Calculated properties

Formula  Case  Method  Remark  Zero-point energy [eV]  Lowest harmonic wavenumber [cm-1]  Highest harmonic wavenumber [cm-1]
gaseous SiHMeCl2⁻  doublet, anion of: dichloro(methyl)silane  ωB97X-D3(BJ)  the ion is at best metastable  1.285  97  3148